Calculated properties

Ag2InTe3 (Cc, no. 9) was studied in r2SCAN+rVV10, where its partial DOS of Ag 4d states at EF per eV and Ag atom equals 0.24, its partial DOS of In 5s states at EF per eV and In atom equals 0.012, its partial DOS of In 5p states at EF per eV and In atom equals 0.051, its partial DOS of Te 5s states at EF per eV and Te atom equals 0.007 and its partial DOS of Te 5p states at EF per eV and Te atom equals 0.71.